First-principles data

1. AgIrLa2(11-20) slab (R-3m, No. 166), d_slab = 6.3 Å: DFT (r2SCAN) electronic DOS in a window of about ±0.2 eV centered on the Fermi energy 0.665 states/eV per atom
2. Pd2P (Fm-3m, No. 225): DFT (PBEsol) electronic DOS in a window of about ±0.2 eV centered on the Fermi energy 0.678 states/eV per atom, average vF 5.708 10⁵ m/s